## low-density non-crystalline InGaZnO4 (mass density 5.53 g/cm³), Ga atom (bonded to 4 O; 3.72 Å from the defect) at interstitial H (charge -1; as a hydroxyl; nearest metals Zn at 2.6 Å, In at 2.8 Å, Ga at 2.9 Å, Ga at 2.9 Å and In at 3.1 Å)
HSE06 on r2SCAN geometries results
remark: such values missed their lab check; a learned potential made the glass; it may ionize in a larger cell; metals trap two of the electrons, and in HSE06 such forms are almost never as stable as charge +1; the sign means little, as η is near 1
quadrupole coupling C_Q of ⁷¹Ga: -18.2 MHz